Calculated properties

Al0.39B0.32Si0.29O0.67N0.65 glass was studied in r²SCAN+rVV10 (remark: a learned potential made the glass), where its density equals 2.809 g/cm³, its Young's modulus equals 163 GPa, its mean coordination of the cations equals 3.86, its mean bond length equals 1.705 Å and its formation energy equals -1.97 eV/atom.

SiO2–BaO glass (81 mol% SiO2, 19 mol% BaO) was studied in r²SCAN with HSE06's shift (remark: a learned potential made the glass), where its calculated Tauc gap equals 6.48 eV and its refractive index at 633 nm equals 1.538.

ZnO–SnO2–Al2O3 glass (63.2 mol% ZnO, 33.2 mol% SnO2, 3.6 mol% Al2O3) was studied in r²SCAN with HSE06's shift (remark: a learned potential made the glass), where its refractive index at 633 nm equals 2.029.

amorphous Si18Ge5Te77 was studied in r²SCAN+rVV10 (remark: a learned potential made the glass), where its density equals 4.871 g/cm³, its Young's modulus equals 16.1 GPa, its mean coordination equals 2.52, its mean bond length equals 2.629 Å and its formation energy equals 0.0524 eV/atom.

Within r²SCAN with HSE06's shift, In2O3–Ga2O3–ZnO–SiO2 glass (40.3 mol% In2O3, 21 mol% Ga2O3, 24.2 mol% ZnO, 14.5 mol% SiO2) (remark: a learned potential made the glass) is found to have a refractive index at 633 nm of 1.998.

amorphous Ge36As16Te31Se17 was studied in r²SCAN+rVV10 (remark: a learned potential made the glass), where its density equals 5.074 g/cm³, its Young's modulus equals 26.2 GPa, its mean coordination equals 2.89, its mean bond length equals 2.560 Å and its formation energy equals 0.00437 eV/atom.

Within r²SCAN+rVV10, HfO2–Al2O3–ZrO2 glass (65.5 mol% HfO2, 14.9 mol% Al2O3, 19.5 mol% ZrO2) (remark: a learned potential made the glass) is found to have a density of 7.682 g/cm³, a Young's modulus of 160 GPa, a mean coordination of the cations of 6.10, a mean bond length of 2.059 Å and a formation energy of -3.61 eV/atom.

Si0.57B0.28Ba0.15O0.93N0.52 glass was studied in r²SCAN+rVV10 (remark: a learned potential made the glass), where its mean bond length equals 1.972 Å and its formation energy equals -2.20 eV/atom.

Ga2O3-ZnO-In2O3 glass (molar ratio 38:45:17.1) was studied in r²SCAN+rVV10 (remark: a learned potential made the glass), where its density equals 5.775 g/cm³, its Young's modulus equals 96.9 GPa, its mean coordination of the cations equals 4.72, its mean bond length equals 1.987 Å and its formation energy equals -1.84 eV/atom.

Within r²SCAN+rVV10, SiO2–Al2O3–CaO–GeO2 glass (68.9 mol% SiO2, 9.3 mol% Al2O3, 10.9 mol% CaO, 10.9 mol% GeO2) (remark: a learned potential made the glass) is found to have a density of 2.590 g/cm³, a Young's modulus of 65.9 GPa, a mean coordination of the cations of 4.18, a mean bond length of 1.765 Å and a formation energy of -2.91 eV/atom.

Within r2SCAN, amorphous Fe63B27Ni5Ta5 (remark: a learned potential made the glass) is found to have a density of 8.090 g/cm³, a mean coordination of 12.1, a mean bond length of 2.451 Å and a formation energy of -0.0299 eV/atom.

Within r²SCAN with HSE06's shift, ZrO2–HfO2–Al2O3 glass (79.6 mol% ZrO2, 15.7 mol% HfO2, 4.7 mol% Al2O3) (remark: a learned potential made the glass) is found to have a calculated Tauc gap of 5.15 eV and a refractive index at 633 nm of 2.152.